{"compound": "gaseous MgCp(OEt)", "method": "PBE0-D3(BJ)", "μ [D]": 1.25, "ε_HOMO [eV]": -6.66, "calculated E_gap (HOMO-LUMO) [eV]": 6.13, "zero point energy [kJ mol⁻¹]": 402.8, "standard entropy S° at 298 K [J/(mol K)]": 420, "ω of the strongest IR band (harmonic) [cm⁻¹]": 1276}
{"compound": "gaseous IrHCl2(CO)2", "method": "ωB97X-D3(BJ)", "μ [D]": 5.19}